First-principles data

calcium dichloride (CaCl₂), 2D sheet, -3% in-plane uniaxial strain perpendicular to the shortest lattice vector by GGA-PBEsol → avg. NN distance rNN 2.697 angstrom, thickness excluding van der Waals radii 2.831 angstrom, shortest Cl nearest-neighbour distance 2.697 angstrom, distance from chlorine to the furthest atom in its first coordination sphere 2.723 angstrom, in-plane lateral strain 0.730 %